{"compound": "gaseous LaEt2(OH)⁻", "system": "doublet, anion of: diethyl(hydroxo)lanthanum", "method": "ωB97X-D3(BJ)", "shortest center-to-ligand La-C distance [Å]": 2.540, "longest La(center)–C(ligand) distance [Å]": 2.551, "d(La–O) [Å]": 2.208, "C–La–C valence angle [degrees]": 104, "θ_min(C–La–O) [degrees]": 105, "∠(C–La–O)_max [degrees]": 113}